Simulation summary

Q: What does PET-OMat-S (machine-learned potential) give for a neutral Sb-on-S antisite defect (next to 2 Sb and 1 Y) in monoclinic K₂YSbS₄ (P2/m) (32-atom cell, from the pure elements)?
A: The formation energy is 2.67 eV.